First-principles data

crystal & space group & system & functional & remark & formation energy [eV/atom] & lab value \\
\hline
Ti$_{4}$Ta$_{4}$W$_{3}$ & C2/m, No. 12 & - & DFT (LDA) & doubtful: it includes the strain energy of another functional's geometry & -0.01 & - \\
YAu$_{4}$Sn & P4/mmm, No. 123 & - & r2SCAN+SOC & doubtful: it includes the strain energy of another functional's geometry & -0.46 & - \\
ThAu2In & Fm-3m & - & r2SCAN+SOC & doubtful: it includes the strain energy of another functional's geometry & -0.71 & - \\
Bi₂TeSeS & No. 12 & - & SCAN+rVV10 & doubtful: it includes the strain energy of another functional's geometry & -0.28 & - \\
Hf$_{2}$Pt$_{3}$S$_{7}$Se$_{3}$ & Cm, No. 8 & - & r2SCAN+D3(BJ) & - & -0.94 & - \\
ordered Sr$_{0.5}$Ca$_{0.5}$Ir$_{2}$In$_{2}$ & Cmmm, No. 65 & - & DFT-PBEsol & - & -0.26 & - \\
ordered BaIn$_{2.5}$Al$_{0.5}$Ga & P$\bar{4}$m2, No. 115 & - & DFT-r2SCAN & - & -0.46 & - \\
ordered HfTe$_{1.5}$Se$_{1.5}$ & Pm, No. 6 & - & HSE06+D3(BJ) & - & -0.98 & - \\
LaY$_{5}$Al$_{4}$ & P4/mmm, No. 123 & - & DFT-HSE06 & doubtful: it includes the strain energy of another functional's geometry & -0.40 & - \\
Gd2S3-type Sc$_{2}$O$_{3}$ & - & - & LAK & doubtful: it includes the strain energy of another functional's geometry & -3.73 & Sc2O3 (cubic, Ia-3): formation enthalpy -1908.3 kJ/mol (298 K) \\
Sc5CuSe2S6 & R3m & - & PET-MAD-S 1.6 (machine-learned potential) & - & -1.93 & - \\
TiNbMoAl$_{2}$ & P$\bar{1}$, No. 2 & - & MS2 & doubtful: it includes the strain energy of another functional's geometry & -0.25 & - \\
Ni$_{2}$Cu$_{3}$In$_{5}$ & Cm, No. 8 & - & DFT-PBEsol & - & -0.09 & - \\
ordered ZnGa$_{1.5}$Al$_{0.25}$In$_{1.25}$ & C2/m, No. 12 & - & DFT-HSE06 & doubtful: it includes the strain energy of another functional's geometry & 0.11 & - \\
RbBaBr$_{3}$ & Pmmn, No. 59 & - & DFT-PBEsol & - & -2.15 & - \\
NbW3Pt2Al6 & R3m & - & DFT-PBEsol & - & -0.40 & - \\
ordered Mg$_{0.25}$Zn$_{0.75}$WN$_{2}$ & C2/m, No. 12 & - & DFT-PBEsol & - & -0.59 & - \\
ordered Ta$_{0.5}$Nb$_{0.5}$C & I4$_{1}$/amd, No. 141 & - & vdW-DF & doubtful: it includes the strain energy of another functional's geometry & -0.68 & - \\
In2GaAs2Sb & P-3m1 & - & DFT (LDA) & doubtful: it includes the strain energy of another functional's geometry & -0.03 & - \\
TaMo$_{2}$Se$_{6}$ & Cm, No. 8 & two-dimensional crystal, 1-layer-thick film & vdW-DF2 & doubtful: it includes the strain energy of another functional's geometry & -0.47 & - \\
Ag$_{3}$In & P6$_{3}$/mmc, No. 194 & - & DFT-r2SCAN & - & -0.05 & - \\
AgMnSe$_{2}$ & R3m, No. 160 & - & DFT-PBEsol & not the ground state & -0.22 & - \\
VNbO$_{4}$ & I4$_{1}$/a, No. 88 & - & r2SCAN+D3(BJ)-ATM & - & -2.75 & - \\
CaMgAu$_{4}$In$_{2}$ & R$\bar{3}$m, No. 166 & - & r2SCAN+SOC & doubtful: it includes the strain energy of another functional's geometry & -0.53 & - \\